Simulation summary

- wurtzite ZnO (P63mc), Li on Zn's site next to a vacancy of O, charge 0, spin 1/2, about Cs symmetry, nucleus: Zn with 3 O at 1.94 to 1.95 Å, with the most spin, mean of 2 alike: PBEsol on HSE06 geometries (remark: this charge is never the stable one; the isotropic part lacks core polarization) a_iso(⁶⁷Zn) 106 MHz, ⁶⁷Zn dipolar hyperfine coupling T (A∥ = a_iso + 2T) 5.79 MHz
- IGZO (InGaZnO₄) (P2/m, monoclinic), zinc–lithium complex (ZnGa–LiZn), Ga and Zn ordered in rows, charge -1, spin 1/2, about C1 symmetry, nucleus: Zn with 5 O at 1.98 to 2.24 Å, part of the defect, 2.01 Å from the atom with the most spin: PBEsol on HSE06 geometries (remark: the isotropic part lacks core polarization) a_iso(⁶⁷Zn) -15.1 MHz, ⁶⁷Zn dipolar hyperfine coupling T (A∥ = a_iso + 2T) -1.17 MHz